First-principles data

| formula | space group | system | functional | remark | result |
|---|---|---|---|---|---|
| InB4N5 | I-4 | - | SevenNet-l3i5 (machine-learned potential) | without LO-TO splitting | highest optical phonon frequency at Γ 942 cm-1 |
| LaYO$_{2}$Te | I4mm | under biaxial strain of -2.4% in the (001) plane | r2SCAN+rVV10 | - | CBM effective mass 4.24 m_e |